Calculated properties

Hg2SeTe in R-3m by DFT (PBE) -> V/N 26.4 Å^3/atom
ordered Cd0.5Zn0.5O in P4/mmm, tetragonal by DFT-LDA -> N(EF) 0.098 states/eV per atom
SrAl2TiO6 in R32 by SevenNet-0 (machine-learned potential) -> V/N 10.4 Å^3/atom
NaGa4 in I4/mmm, tetragonal, ε_biax = -1.2% in the (001) plane by MACE-MPA-0 (machine-learned potential) -> total energy per atom referenced to zero strain 0.917 meV/atom, average in-plane normal stress (+ tensile, − compressive) -0.589 GPa